Calculated properties

CH3CH2I adsorbed on Ru(0001) precovered with 4.9 C2H5 per nm², 1.02 nm² cell; optB88-vdW//rev-vdW-DF2 (remark: the same calculation in rev-vdW-DF2 missed its lab check on clean surfaces; the layer has a lower arrangement that the search missed; the search may have missed a lower arrangement of the layer); E_ads (negative if bound): -0.91 eV; ΔΔE_ads vs. clean surface (positive = weaker binding): 0.49 eV
atomic F adsorbate on Si-terminated t-WSi2(112) with 16.9 preadsorbed Si/nm², supercell area of 1.24 nm²; r2SCAN+rVV10//rev-vdW-DF2 (remark: the same calculation in rev-vdW-DF2 missed its lab check on clean surfaces; the surface itself rearranges; the layer rearranges into a lower form than its reference; the layer has a lower arrangement that the search missed); E_ads (negative if bound): -5.68 eV